DFT results

1. Cl-covered Ge(001)-2×1, reaction Si (second layer) + Ge (top layer) → Si (top layer) + Ge (second layer) (direct exchange between the top two layers; the two bonded atoms swap places directly, with no adatom or vacancy to help), 2.56 nm² cell: transition-state theory on HSE06-D3(BJ)//r2SCAN+rVV10 (remark: not checked against measurements) log10 of the rate constant in s⁻¹ at 300 °C -9.9, log10 of the rate constant in s⁻¹ at 400 °C -6.4, log10 of the rate constant in s⁻¹ at 500 °C -3.8